Simulation summary

With PBEsol+DMFT, we obtain for the Mg_Al defect in Mn₂AlB₂ MAB phase (Cmmm) (1 of 5 replaced) a long-time d-shell moment in the paramagnet (maximum over sites) of 0.521 μB and a maximum equal-time d-shell moment of 1.890 μB. Calculations on the (010) Ba₃IrO₆ surface (C2/m) (6.0 Å thick layer) with HISS (remark: not the ground state) yield a calculated bandgap energy of 2.81 eV. With r2SCAN, we obtain for La6AlTe2 (P-62m) a volume of 32.5 Å^3/atom. With LAK, we obtain for SrTlO₂Br (P2₁/m) (remark: doubtful) a direction-averaged hole mass mh (harmonic mean) of 3.245 mₑ. With PBEsol, we obtain for YPd₂Zn₄ (P4₂/mnm) (remark: without LO-TO splitting) a maximum zone-center phonon frequency (no LO-TO splitting) of 225 1/cm. Calculations on the Bi_Mg defect in Mg₃HgS₄ (P-43m) (1 of 12 replaced) with r2SCAN+D3(BJ) yield a substitutional energy of 4.69 eV. Calculations on an atomically thin sheet of MnSnS₄ with PBEsol (remark: doubtful: the moment doesn't fit the electron count, so bands are partly filled on this k-mesh) yield a maximum spin magnetic moment on a single atom of 2.805 μB. Calculations on Zr₂PdAu (P4/mmm) with r2SCAN+SOC yield an average DOS within approximately ±0.4 eV of the Fermi level of 0.964 states/eV per atom. With PET-OMAD-S (machine-learned potential), we obtain for TaPt (Pmma) a formation energy of -0.66 eV/atom. Calculations on the neutral V_As defect (site 3 of 3) in InGa₅As₃Sb₃ (Pmm2) (24 atoms per supercell, pure elements as reference) with LDA (remark: doubtful: it includes the strain energy of another functional's geometry) yield a formation energy E_f of 3.03 eV. With r2SCAN+SOC, we obtain for the neutral V_Ge defect (site 2 of 3) in IrGe₂ (C2/m) (Ge-rich limit, 36-atom supercell) (remark: doubtful: it includes the strain energy of another functional's geometry) a formation energy E_f of 1.66 eV. With AM05, we obtain for A15 Nb₃Pt an average DOS within approximately ±0.4 eV of the Fermi level of 1.116 states/eV per atom. Calculations on Fe₅Pt₄Ni (Pmmm) with HISS yield a calculated bandgap energy of 0.00 eV. With PBEsol, we obtain for the (10-10) surface of Sc2Rh4ZnSn (R-3m) (6.4 Å film) a calculated bandgap energy of 0.00 eV. With PBEsol, we obtain for Co₈In (I4/mmm) a bulk modulus B0 of 202 GPa. Calculations on the neutral v_Pd defect (12-fold site) in VPd₅As (P4/mmm) (28-atom supercell) with r2SCAN yield an average nearest-neighbor outward relaxation at the defect site of -0.045 Å and a maximum host-atom displacement of 0.065 Å. Calculations on the (110) Al₂SiS surface (I-42d) (7.8 Å thick layer) with SCAN+rVV10 yield an EA of 4.33 eV. With r2SCAN, we obtain for Ta₃WCo₈ (P3m1) a cell parameter a of 4.690 Å and a cell parameter along the c axis of 7.669 Å. As measured, CsMnBr3 (P63/mmc) has a C33 of 39.3 GPa (single crystal, 298 K, ultrasonic phase comparison). Calculations on CsMnBr₃ (P6₃/mmc) with SevenNet-l3i5 (machine-learned potential) (remark: not the ground state) yield a Hill-averaged shear modulus GH of 4.14 GPa, an isotropic Young's modulus in the Voigt–Reuss–Hill (VRH) scheme of 11.16 GPa, an elastic constant C11 of 20.56 GPa, an elastic constant C12 of 8.50 GPa, an elastic constant C13 of 5.10 GPa and an elastic constant C33 of 32.39 GPa. Calculations on the neutral Fe_Pt defect (next to 8 Fe and 4 Pt) in Fe₅Pt₃ (Cmmm) (32-atom supercell) with r2SCAN+rVV10 yield an average DOS within approximately ±0.4 eV of the Fermi level of 0.698 states/eV per atom, a near-EF spin polarization of -62.89 %, a total spin moment per cell of 67.77 μB and a maximum spin magnetic moment on a single atom of 3.185 μB. Calculations on the Cu_Sn defect in SnHg₃S₄ (I-42m) (1 of 4 replaced) with r2SCAN+SOC yield a substitutional energy of -0.73 eV. Calculations on an atomically thin sheet of Sb₃AsS₆ (P2₁/m) (thickness of 2 layers) with r2SCAN+D3(BJ) yield an EA of 4.72 eV. With PBEsol, we obtain for the Au_Ta defect (site 1 of 2) in SrTa₄O₁₁ (P6₃22) (1 of 8 replaced) a substitutional energy of 11.53 eV. Calculations on the F_O defect (site 3 of 7) in GeSi₄O₁₀ (Cm) (1 of 20 replaced) with r2SCAN yield a total spin moment per cell of 1 μB and a maximum spin magnetic moment on a single atom of 0.182 μB.